Computed values

## AlZnFe₂ (space group I-4m2), Ag_Zn, 1 in 9
PBEsol results
electronic density of states near the Fermi level (within about 0.4 eV): 0.701 states/eV per atom
spin polarization near the Fermi level: -35.39 %
cell spin magnetic moment: 37.55 Bohr magnetons
largest local spin magnetic moment μ_spin: 2.234 Bohr magnetons

## L12 MnPt3 (space group Pm-3m), Ge substituting for Pt, 1 in 24
PBEsol results
electronic density of states near the Fermi level (within about 0.4 eV): 0.727 states/eV per atom
spin polarization near the Fermi level: 41.57 %
cell spin magnetic moment: 34.04 Bohr magnetons
largest local spin magnetic moment μ_spin: 3.809 Bohr magnetons

## SnSi₃C (space group C2/m), neutral V_Si (next to 1 C), 30-atom cell
PBEsol results
electronic density of states near the Fermi level (within about 0.4 eV): 0.295 states/eV per atom

## Heusler AlCo₂Nb (space group Fm-3m), Na_Nb, 1 in 8
PBEsol results
electronic density of states near the Fermi level (within about 0.4 eV): 0.579 states/eV per atom
spin polarization near the Fermi level: 24.31 %
cell spin magnetic moment: 11.87 Bohr magnetons
largest local spin magnetic moment μ_spin: 0.830 Bohr magnetons

## PtNi₄Co₂Mn (space group Fmm2)
MGGAC results
electronic density of states near the Fermi level (within about 0.4 eV): 0.683 states/eV per atom
spin polarization near the Fermi level: -56.56 %
largest local spin magnetic moment μ_spin: 3.765 Bohr magnetons

## Al₂Ni₃PdHf₂ (space group P-4m2)
LDA results
electronic density of states near the Fermi level (within about 0.4 eV): 0.639 states/eV per atom

## RuCoNi6Si8 (space group Pm)
HSE06 results
electronic density of states near the Fermi level (within about 0.4 eV): 0.177 states/eV per atom

## Ag₈P (space group I4/mmm), neutral V_Ag (next to 11 Ag and 1 P), 27-atom cell
r²SCAN results
electronic density of states near the Fermi level (within about 0.4 eV): 0.286 states/eV per atom

## Zn₂La₁₃ (space group P-1), neutral V_La (site 1 of 7), 30-atom cell
HISS results
electronic density of states near the Fermi level (within about 0.4 eV): 1.046 states/eV per atom

## Nb₂C (space group Pbcn), Ta_Nb, 1 in 16
rev-vdW-DF2 results
electronic density of states near the Fermi level (within about 0.4 eV): 0.550 states/eV per atom

## Mo₂NbTi (space group P4/mmm)
r2SCAN+rVV10 results
electronic density of states near the Fermi level (within about 0.4 eV): 1.135 states/eV per atom

## Al₆Ga₂N₇P (space group P3m1), neutral Al_Ga (next to 4 N), 48-atom cell
r2SCAN+SOC results
electronic density of states near the Fermi level (within about 0.4 eV): 0.055 states/eV per atom

## MgCa₄Ba (space group P4/mmm), Pb_Mg, 1 in 4
r²SCAN results
electronic density of states near the Fermi level (within about 0.4 eV): 1.040 states/eV per atom

## Ga₄PdPt₃Y₂ (space group C222), Al_Ga (site 2 of 3), 1 in 12
LDA results
electronic density of states near the Fermi level (within about 0.4 eV): 0.553 states/eV per atom

## Nb4Sn8S12Se11Cl (space group P3m1)
LDA results
electronic density of states near the Fermi level (within about 0.4 eV): 0.241 states/eV per atom

## Pd₃RuSiGe₃ (space group Pm)
PBEsol results
electronic density of states near the Fermi level (within about 0.4 eV): 0.312 states/eV per atom
formation energy referenced to the Pm phases of RuPd₃Ge₄ and RuPd₃Si₄: 9.350 meV atom⁻¹

## Au₆Pd (space group P4/mmm), Hg_Au (10-fold site), 1 in 24
HSE12s results
electronic density of states near the Fermi level (within about 0.4 eV): 0.223 states/eV per atom

## InAl5N4P2 (space group Cm), Ge substituting for Al (site 3 of 5), 1 in 15
PBEsol results
electronic density of states near the Fermi level (within about 0.4 eV): 0.060 states/eV per atom

## GaRh₄Sc₃ (space group R-3m), Cd_Ga, 1 in 4
r²SCAN results
electronic density of states near the Fermi level (within about 0.4 eV): 0.282 states/eV per atom

## Cu₂La₂O₅ (space group Pbam)
HSE06 results
electronic density of states near the Fermi level (within about 0.4 eV): 0.176 states/eV per atom

## cubic Ti₂MgO₄
HSE12 results
electronic density of states near the Fermi level (within about 0.4 eV): 0.236 states/eV per atom

## TiZr₄C₅ (space group C2/m), Na_Zr (site 1 of 2), 1 in 12
PBEsol results
electronic density of states near the Fermi level (within about 0.4 eV): 0.306 states/eV per atom

## B2 GaCo (space group Pm-3m), Re_Co, 1 in 16
r²SCAN results
electronic density of states near the Fermi level (within about 0.4 eV): 0.479 states/eV per atom

## Sn₄Ag₂Ni₃Pd₃ (space group P2/m), neutral V_Pd (14-fold site), 24-atom cell
r²SCAN results
electronic density of states near the Fermi level (within about 0.4 eV): 0.382 states/eV per atom